r2SCAN gives Ta3S4 (0001) [No. 176] (film 8.3 angstroms in thickness) a work function Φ of 4.16 eV.
r²SCAN+rVV10 predicts that YZnRhGe2 (1 0 0) [No. 119] (film 4.0 angstroms in thickness) has a work function Φ of 4.04 eV.
r2SCAN gives a thin (001)-oriented layer of TaMo (~11 Å slab cut parallel to {110} of the cubic parent structure, with Nb occupying the outermost Ta sites) a work function Φ of 4.67 eV.
r²SCAN+rVV10 gives the (110) surface of InSb-IV [Cmcm] (4.3 Å film) (remark: doubtful: the cells may differ in a second way, such as a distortion that only some of them made, so their differences needn't come from the stated change) a work function Φ of 4.79 eV. In experiments on InSb (F-43m), the work function is 4.75 eV (single crystal, (110) face, n-type).